rev-vdW-DF2 run on Ni(tmeda)Cl₂* + Al(CH₃)₂* → Ni(tmeda)Cl* + Al(CH₃)₂Cl* on Ni₂Al₃(10-11) (Al-terminated), tmeda: tetramethylethylenediamine (remark: a lower path, on which other bonds change too, may exist; a much lower path may exist) finished: Ni-Cl distance in the transition state (breaking bond) = 3.15 Å, Cl-Al distance in the transition state (forming bond) = 3.69 Å, magnitude of the transition state's imaginary frequency (rigid slab) = 39 cm-1, net Bader charge on the adsorbate in the transition state = -2.79 e, zero-point correction to the forward barrier = -0.03 eV
rev-vdW-DF2 run on reaction Ni(tmeda)Cl2* → Ni(tmeda)Cl* + Cl* on Ni/Si-terminated NiSi(111) precovered with 5.2 Cl per nm², 1.54 nm² cell, tmeda: tetramethylethylenediamine (remark: the layer rearranges into a higher form than its reference, and a lower one may exist; the search may have missed a lower arrangement of the layer) finished: Ni-Cl distance in the transition state (breaking bond) = 2.51 Å, magnitude of the transition state's imaginary frequency (rigid slab) = 25 cm-1, net Bader charge on the adsorbate in the transition state = -0.45 e, zero-point correction to the forward barrier = -0.01 eV